DFT results

(001)Si/SiO₂ structure (model no. 2), O atom (bonded to 2 Si at 1.64 to 1.71 Å with an angle of 134°; 2.8 Å from the defect's centre; 2.1 Å into the Si from the interface) at a regular Si-Si bond with added H (charge +1; 1.9 Å into the Si from the interface) in a stack
functional: PBEsol ΔSCF on HSE06 geometries
remark: atoms' shifts narrowly missed their lab check; one small model of the interface
core-level O 1s binding-energy shift (relative to the same atom without the defect): 0.64 eV
initial-state part of the O 1s shift (relative to the same atom without the defect): 0.62 eV
final-state (screening) part of the O 1s shift (relative to the same atom without the defect): 0.02 eV